DFT results

DFT (PBEsol) predicts that the band of the skeletal bend at CH bonded to two C and Hf (mixed with the bend of CH bonded to two C and Hf; the highest in wavenumber of 3 such; 2 modes per cell) at the reacting site after the step Si-H* + Hf(MeCp)2Me(OMe) → Si-Hf(MeCp)2(OMe)* + CH4 on H/Si(100)-(2×1) at 1 ML coverage (one H on each dimerized Si) (in-plane cell area of 1.2 nm²) (remark: the product may have lower forms) has a harmonic freq. (intensity-weighted avg.) of 832 cm^-1.

rev-vdW-DF2 predicts that the band of the skeletal bend at C bonded to three C and N (mixed with the skeletal bend at SiH2 bonded to N and O; the 3rd highest in wavenumber of 3 such; one mode per cell) at the reacting site before the step O-SiH2(NHtBu)* + H2O → O-SiH2(OH)* + tBuNH2 (earlier: SiH2(NHtBu)2 binds at O-H and loses NHtBu as tBuNH2) on a-InGaZnO4 surface at a coverage of 6.9 OH/nm² (in-plane cell area of 1.2 nm²) (remark: such values missed their lab check in r2SCAN+rVV10; one small patch, and a learned potential made the glass) has a harmonic frequency ω of 327 cm^-1.